{"compound": "bare Cu(111) surface", "system": "reaction HfCpCl3 → Hf(C5H5)Cl2* + Cl* (HfCpCl3 = trichloro(cyclopentadienyl)hafnium) at a full inhibitor layer of acetylacetone (enol) (bound by Hacac → C5H7O2* + ½ H2; 2.7 per nm²), surface cell area 1.48 nm², p = 10 Pa", "method": "transition-state theory on optB88-vdW//r2SCAN+rVV10", "remark": "not checked against measurements; a higher saddle may lie on the way; the inhibitors move aside, over an unknown barrier; with estimated vibrations", "log10 of the surface reaction rate constant relative to the adsorbed state, k in s⁻¹, T = 250 °C": 1.2}
{"compound": "amorphous InGaZnO4", "system": "O atom (bonded to 3 Ga at 1.85 to 1.91 Å), defect-free, quenched sample 1", "method": "r²SCAN", "remark": "such values missed their lab check; a learned potential made the glass", "¹⁷O QCC (C_Q) [MHz]": 5.37, "EFG asymmetry parameter η": 0.29}
{"compound": "gaseous CH3CCHC(CH2)CH3", "method": "ωB97M-V//ωB97X-D3(BJ)", "remark": "not checked against measurements", "adiabatic electron affinity EA_ad [eV]": 1.05}
{"compound": "cubic ruthenium monoaluminide", "space_group": "Pm-3m", "system": "diffusion of interstitial F, highest-energy TS for 3D migration, F coordination: 3 Al + 2 Ru", "method": "r²SCAN", "shortest fluorine-aluminum distance [Å]": 1.88, "shortest fluorine-ruthenium distance [Å]": 2.12, "shortest distance from F to any Ru site of the undistorted host lattice [Å]": 1.54, "F jump distance [Å]": 0.79}
{"compound": "(111) surface of platinum carrying 0.9 Cl per nm² on the terrace", "system": "etch step *PtCl + *Cl → PtCl2(g) (the Pt is an adatom, and takes Cl from the terrace), cell area 1.07 nm²", "method": "r2SCAN+rVV10", "remark": "not checked against measurements; its electronic state is in doubt; the open-shell product is less sure; the saddle may be that of another motion", "overall barrier including desorption (largest rise from any state to a later one) [eV]": 3.54}
{"compound": "an isolated pair of neutral H and Bi atoms", "system": "lowest electronic state found, head-on collision, by centre-of-mass energy", "method": "scalar-relativistic MP2", "remark": "not checked against measurements", "distance of closest approach at 300 eV [Å]": 0.3904, "distance of closest approach at 1000 eV [Å]": 0.232, "distance of closest approach at 3000 eV [Å]": 0.1348}
{"compound": "amorphous In-Ga-Zn oxide (In:Ga:Zn = 2:3:1)", "system": "O atom (bonded to 2 Ga and 1 Zn at 1.83 to 1.98 Å), defect-free, quenched sample 2", "method": "r2SCAN with semicore states", "remark": "such values missed their lab check; a learned potential made the glass", "¹⁷O QCC (C_Q) [MHz]": 5.17}
{"compound": "gaseous MgH(tBu)", "system": "name: (tert-butyl)hydridomagnesium", "method": "r2SCAN-D4//ωB97X-D3(BJ)", "remark": "not checked against measurements", "vertical ionization energy [eV]": 7.59, "AIE [eV]": 6.93, "adiabatic electron affinity EA_ad [eV]": 0.44, "vertical electron detachment energy of the anion [eV]": 0.86}
{"compound": "non-crystalline In–Ga–Zn oxide with [In]:[Ga]:[Zn] = 2:1:2", "system": "O atom (bonded to 1 In and 2 Zn; to 2 In and 1 Zn without the defect; 3.91 Å from the defect) at an O vacancy holding one H (charge -1; as H on metal; the missing O was bonded to 1 In, 1 Ga and 1 Zn; nearest metals Ga at 1.8 Å, Zn at 2.0 Å, In at 2.5 Å, Zn at 3.0 Å and Zn at 3.3 Å)", "method": "HSE06 on r2SCAN geometries", "remark": "such values missed their lab check; a learned potential made the glass; it may ionize in a larger cell; metals trap two of the electrons, and in HSE06 such forms are almost never as stable as charge +1; includes a lasting rearrangement of the glass", "¹⁷O QCC (C_Q) [MHz]": 3.92}
{"compound": "aluminium arsenide", "system": "H substitutional on As (H_As), defect charge +2, H in a relaxed off-site position, scattering by free carriers excluded, 1e20 defects per cm³", "method": "HSE06 (partly with r2SCAN force constants) + T-matrix and Boltzmann transport", "remark": "the same calculation in r2SCAN missed its lab check on dopants that give free carriers; the defect's scattering is probably a little low", "200 K lattice thermal conductivity [W m-1 K-1]": 33.0, "400 K lattice thermal conductivity [W m-1 K-1]": 21.1, "600 K lattice thermal conductivity [W m-1 K-1]": 16.3}
{"compound": "amorphous SiO2 with 4.1 OH/nm²", "system": "reaction O-[C5H15N2Si]* + HfCl4 → O-HfCl3* + [C5H15N2Si]Cl at a full inhibitor layer of tris(dimethylamino)(methyl)silane (bound by SiMe(NMe2)3 + H* → SiC5H15N2* + C2H7N; 1.4 per nm²), surface cell area 1.45 nm², p = 10 Pa", "method": "transition-state theory on HSE06-D3(BJ)//r2SCAN+rVV10", "remark": "not checked against measurements; an unconfirmed saddle; one patch of a glass that a learned potential made; other bonds change too; the slab has a lower form; with estimated vibrations", "log10 of the surface reaction rate constant relative to the adsorbed state, k in s⁻¹, T = 250 °C": -2.4}
{"compound": "reaction RhH(CO)4(g) → Rh(s) + 4 CO(g) + 1/2 H2(g)", "method": "optB88-vdW//rev-vdW-DF2", "remark": "this method missed its lab check, putting depositions too far uphill", "ΔEel for the reaction [eV]": 2.16, "ΔrG at 200 °C, pi = 1 bar for every gas [eV]": -0.24, "ΔrG at 300 °C, pi = 1 bar for every gas [eV]": -0.69, "ΔrG at 400 °C, pi = 1 bar for every gas [eV]": -1.14}
{"compound": "cubic Ni3InN", "space_group": "Pm-3m", "system": "r2SCAN-relaxed structure", "method": "LAK + Boltzmann transport with a constant mean free path", "remark": "the same calculation in r2SCAN missed its lab check", "apparent carrier density 1/(e·abs(⟨RH⟩)) at 295 K [×10²² cm⁻³]": 0.922, "μH/λ at 295 K (mean free path λ in nm) [cm² V⁻¹ s⁻¹]": 3.25}
{"compound": "ZrO2 in the polar orthorhombic Pca2_1 structure with Y replacing 12.5% and Ti replacing 6.25% of the cations, charge-balanced by vacancies on 3.12% of the O sites", "system": "zero pressure, single Zr26Y4Ti2O62 SQS realization, lowest switching path found with all atoms free to move independently, 32 f.u.", "method": "HSE06 on r2SCAN+rVV10 geometries", "remark": "the polar phase is strongly distorted", "calculated E_gap (at the transition state) [eV]": 4.60}
{"compound": "slab model of the orthorhombic Pca21 Hf0.5Zr0.5O2 (001) surface (free-standing, 6 cation layers)", "system": "c as the polar axis, Hf layers alternating with Zr layers, 26 Å² surface cell with 1 H⁺ bound to the negative side and 1 NH2⁻ to the positive side", "method": "LDA on r2SCAN+rVV10 geometries", "remark": "not checked against measurements; sensitive to the arrangement of H", "vacuum level (VL) offset of the +P face with respect to the −P face [eV]": -1.24}
{"compound": "H_ad on Cp/Ru(10-15) with a Cp surface density of 2.4 nm⁻²", "system": "A = 1.69 nm²", "method": "rev-vdW-DF2", "remark": "this method missed its lab check on clean surfaces; the search may have missed a lower arrangement of the layer", "formation energy referenced to gas-phase H2 [eV]": -0.59}
{"compound": "single gas-phase pair of neutral Si and La atoms", "system": "state: lowest found, energy reference: free atoms", "method": "scalar-relativistic Hartree-Fock", "remark": "not checked against measurements", "E_int at R = 0.25 Å [eV]": 8273.3, "E_int at R = 0.3 Å [eV]": 5502.8, "E_int at R = 0.35 Å [eV]": 3740.5, "E_int at R = 0.4 Å [eV]": 2612.7, "E_int at R = 0.45 Å [eV]": 1891.6, "E_int at R = 0.5 Å [eV]": 1415.0}
{"compound": "the gas-phase ligand exchange TaF5 + Si2H6 → TaHF4 + SiH3SiH2F", "method": "r2SCAN-D4//ωB97X-D3(BJ)", "remark": "not checked against measurements", "enthalpy change from reactants to products at 298 K [kJ mol⁻¹]": 64.2}
{"compound": "zinc(II) oxide", "system": "Ag substitutional on Zn (Ag_Zn), total spin moment of 2 μB in the +1 charge state and 1 μB in the 0 charge state", "method": "HISS", "remark": "from an extrapolated curve; such barriers missed their lab check, and real ones can be far lower", "classical thermal barrier for electron capture from the 1D configuration-coordinate model, starting charge state +1 [eV]": 1.96}
{"compound": "H-covered Si0.5Ge0.5(100) surface (2×1, 1 H on each dimer atom)", "system": "etch step (*Si)2Ge(OH)2 + H2O(g) → (*Si)Ge(OH)3 + *SiH (H2O breaking the Ge-Si back bond; once the site has reacted with 1 H2O), 1.22 nm² slab cell, reaction at the Ge with starting bonds of 1.79 and 1.80 Å to O and 2.40 and 2.41 Å to Si, of which the 2.41 Å one is cleaved", "method": "HSE06-D3(BJ)//r2SCAN+rVV10", "remark": "r2SCAN+rVV10 missed its lab check on barriers; one random arrangement of the alloy", "intrinsic activation barrier (referenced to the adsorbed reactants) [eV]": 1.70, "saddle-point energy relative to the separated-reactant asymptote [eV]": 1.23, "reverse barrier height [eV]": 1.13}
{"compound": "gaseous ZnH(SH)", "system": "name: hydrido(sulfanyl)zinc", "method": "ωB97X-D3(BJ)", "Hirshfeld charge on Zn [e]": 0.41, "Hirshfeld charge q of the H atom bonded only to the central Zn [e]": -0.15, "Hirshfeld (stockholder) charge of the sulphanyl (SH) ligand [e]": -0.25}
{"compound": "in-layer Mo interstitial defect in free-standing ML 2H-MoSe2", "method": "r2SCAN+rVV10+SOC", "remark": "the same atoms are lower as another defect; such values missed their lab check", "(-1/-2) level relative to the valence band maximum [eV]": 2.07, "(-1/-2) level's depth below the conduction band minimum [eV]": -0.61, "(-1/-2) charge transition level relative to the vacuum level [eV]": -3.41}
{"compound": "the reaction TiCl4* + AlCl2* → AlCl3* + TiCl3* on Al-terminated γ-TiAl(110)", "method": "RPBE//rev-vdW-DF2", "remark": "this method puts whole depositions too far uphill; may include the slab's own magnetism", "energy change of the surface reaction, each species adsorbed on its own [eV]": 0.18}
{"compound": "gas-phase dissociation InHMe → InMe + H", "method": "ωB97M-V//ωB97X-D3(BJ)", "remark": "not checked against measurements", "D_0 [eV]": 1.41}
{"compound": "β-trisilicon tetranitride", "system": "Si–vacancy complex (Si_N–Vac_N), N sites: CN = 3 to Si, d_avg = 1.73 Å, and CN = 3 to Si, d_avg = 1.74 Å, M = 0 μB (q = +2), 1 μB (q = +1), metastable at q = +2", "method": "HISS", "remark": "such barriers missed their lab check, and real ones can be far lower", "classical hole-capture energy barrier from the crossing of the configuration-coordinate curves, initial charge +1 [eV]": 0.21, "activation barrier for capture of a hole at charge +1, Marcus model [eV]": 0.14}
{"compound": "a 5-atom Cu cluster on monolayer 1T-PtSe2", "system": "lowest form found, unreacted with the surface", "method": "GGA-PBEsol", "remark": "the same calculation in r2SCAN+rVV10 missed its lab check; rests on an intact structure that is metastable against reacting with the surface; the flat form isn't level", "energy cost of dividing into two surface-bound clusters with 3 and 2 atoms [eV]": 1.54}
{"compound": "Zn/Zr co-substituted wurtzite AlN with cation-site fractions of 8.33% Zn and 8.33% Zr", "system": "zero external stress, random alloy modelled by one Al40Zn4Zr4N48 SQS", "method": "r2SCAN+rVV10", "remark": "not checked against measurements", "a-axis length [Å]": 3.165, "unit-cell edge c [Å]": 5.012}
{"compound": "gas-phase reaction [BHCl2]2 → 2 BHCl2", "method": "PBE0-D3(BJ)", "remark": "not checked against measurements", "ΔH_298K of dissociation [kJ mol⁻¹]": 29.5, "entropy of reaction at 298 K and 1 bar [J/(mol K)]": 183}
{"compound": "bare W(110) surface", "system": "full inhibitor layer of diethyl sulfide (bound by Et2S → C2H5S* + C2H5*), lateral cell area 1.48 nm², 2.7 molecules per square nanometre", "method": "RPBE//r2SCAN+rVV10", "remark": "r2SCAN+rVV10 missed its lab check on layers' densities and losses", "mean ΔE_rxn per molecule [eV]": -1.39, "energy change on re-adsorption of the most loosely bound inhibitor molecule [eV]": -0.84}
{"compound": "an isolated pair of neutral Br and Sr atoms", "system": "lowest electronic state found, relative to the separate atoms", "method": "scalar-relativistic ωB97M-V", "remark": "not checked against measurements", "E_int at R = 1.3 Å [eV]": 59.90, "E_int at R = 1.4 Å [eV]": 41.73, "E_int at R = 1.5 Å [eV]": 29.16, "E_int at R = 1.6 Å [eV]": 19.76, "E_int at R = 1.8 Å [eV]": 7.915, "E_int at R = 2 Å [eV]": 1.674}
{"compound": "SiClF on the Si/Ti-terminated C54 TiSi2(131) surface (a < b < c setting)", "method": "r2SCAN+rVV10//rev-vdW-DF2", "remark": "the same calculation in rev-vdW-DF2 missed its lab check; some starts fell apart, so it may be short-lived", "ΔEf [HF(g)/SiH4(g)/HCl(g)/H2(g) reference] [eV]": -3.78}
{"compound": "gas-phase dissociation InCl(NEt2)⁺ → In(NEt2)⁺ + Cl", "method": "ωB97M-V//ωB97X-D3(BJ)", "remark": "not checked against measurements; the ion is at best metastable", "dissociation energy (T = 0 K) [eV]": 2.31}